First-principles data

formula & symmetry & theory & atomic volume [Å3/atom] \\
\hline
Lu$_{4}$NbV$_{3}$Si$_{4}$ & I$\bar{4}$2m, no. 121 & GGA-PBEsol & 17.8 \\